Simulation summary

melt-quenched amorphous InGaZnO4 (quench rate 270 K/ps), In atom (bonded to 5 O; 3.51 Å from the defect) at an O vacancy (charge +2; the missing O was bonded to 2 In and 2 Zn; nearest metals In at 2.4 Å, Zn at 2.4 Å, In at 2.4 Å, Zn at 2.5 Å and Zn at 3.2 Å) by r²SCAN (remark: not checked against measurements; a learned potential made the glass; without the cell's charged background, about 0.2 eV higher per unit of positive charge; with the core hole its sign may differ) => ΔE_B(In 1s, initial state) with respect to the pristine-film In average 0.58 eV, defect-induced initial-state shift in the In 1s binding energy of the same atom 0.01 eV